LDA on r²SCAN+rVV10 geometries predicts that a free-standing (011) slab of polar orthorhombic (Pca21) HfO2 with 8 cation layers (c-axis polarization, 2 H2O added to each side of the slab, in-plane cell area 37 Å²) (remark: the same calculation in r2SCAN+rVV10 missed its lab check; includes the effect of the field from its faces' net charge; rough, as the bare film leaves this phase) has a binding energy per adsorbed H2O relative to the pristine film (negative for favorable binding) of -1.574 eV.
r²SCAN+rVV10 predicts that a free-standing (101) slab of polar orthorhombic (Pca21) ZrO2 with 8 cation layers (c-axis polarization, 2 H2O added to each side of the slab, in-plane cell area 37 Å²) (remark: this method missed its lab check; includes the effect of the field from its faces' net charge; it may have no barrier to the lower form; only metastable) has a binding energy per adsorbed H2O relative to the pristine film (negative for favorable binding) of -1.806 eV.
r²SCAN on r²SCAN+rVV10 geometries gives a free-standing (001) film of 6 cation layers cut from polar orthorhombic (Pca21) Hf0.5Zr0.5O2 (polar axis c, Hf and Zr in alternate planes, 1×2 cell, with 1 × (OH⁻ added on the positive face and H⁺ added on the negative face) per 53 Å² cell) (remark: not checked against measurements; includes the effect of the field from its faces' net charge; rough, as the bare film leaves this phase) a reaction energy relative to the bare film per pair of charges added to the surfaces, with uptake of H2O (negative if favorable) of -0.517 eV.